Simulation summary

With HSE06, we obtain for Cs<sub>2</sub>PdAs<sub>2</sub> in Cmcm a calculated min. direct gap of 1.77 eV.
Calculations on GeP<sub>4</sub>Br<sub>4</sub> in F-43m with r2SCAN+rVV10 yield a calculated min. direct gap of 1.29 eV.